At the HSE06 on r²SCAN geometries level, an O atom (bonded to 1 In, 2 Ga and 1 Zn at 1.87 to 2.27 Å) in amorphous InGaZnO4 (melt-quench model no. 6, without defects) (remark: such values missed their lab check; a learned potential made the glass) shows a quadrupole coupling C_Q of ¹⁷O of 2.81 MHz.